DFT results

* ruthenium platinum nickel silicide RuPtNi₄Si₆ in Pmm2: optB86b-vdW N(E) within ~0.4 eV of E_F 0.251 states/eV per atom
* stannite ZnCu₂SiS₄, -1.6% biaxial strain in the (110) plane: DFT-r2SCAN unit-cell parameter a 5.216 Å, lattice constant c 10.32 Å, crystallographic density D_x 4.129 g/cc, mean nearest-neighbour (NN) spacing 2.194 Å, shortest Zn–neighbor distance in the first coordination shell 2.327 Å, longest Zn bond length in the first coordination shell 2.356 Å [experiment: unstrained ZnCu2SiS4 (orthorhombic, Pmn21): density = 3.94 g/cm³]